Formula  Space group  Theory  abs(d_33) [pC/N]
zinc-blende AlN  -  r²SCAN, for one domain at 0 K  0.0
Sc2O3  Pna2_1  r²SCAN, for one domain at 0 K  22.3
Hf3GeO8  I-42m  r²SCAN, for one domain at 0 K  0.0
LiCaCuGeS4  Pc  r²SCAN, for one domain at 0 K  24.0
LiMgScWN4  Pc  r²SCAN, for one domain at 0 K  36.2
rhombohedral BiFeO3  R3c  r²SCAN+U, for one domain at 0 K  17.1
SmFeO3  R3c  r²SCAN+U, for one domain at 0 K  47.0
Sc4TiO8  Cm  r²SCAN, for one domain at 0 K  3.1
SrZnSiS4  P31  r²SCAN+rVV10, for one domain at 0 K  1.0
Ba2Zn5O7  Pmn2_1  r²SCAN, for one domain at 0 K  79.2
Li2MgHfNb2W3O18  P3  r²SCAN, for one domain at 0 K  8.0
MgAl3GeN5  Pmn2_1  r²SCAN, for one domain at 0 K  5.1
Cs2MgTe2  Cmc2_1  r²SCAN+rVV10, for one domain at 0 K  12.6